Task: estimate the rev-vdW-DF2 result for an ordered monolayer of the thiol C12H10S (R-SH → RS* + H*, R = biphenyl-4-yl, H* on a surface anion) on bare m-HfO2(-111) surface (2.29 molecules per nm², 1 per cell).
Answer: ⟨N_bonds⟩ (molecule–surface) 2 per molecule and avg. bond length, adsorbate S to substrate Hf 2.75 Å

Task: estimate the rev-vdW-DF2 result for an ordered monolayer of the thiol C7H8S (R-SH → RS* + ½ H2, R = benzyl) on bare (111)-oriented copper surface (4.55 molecules per nm², 2 per cell) (remark: without the metal adatoms that real thiolates bind).
Answer: ⟨N_bonds⟩ (molecule–surface) 3 per molecule and avg. bond length, adsorbate S to substrate Cu 2.46 Å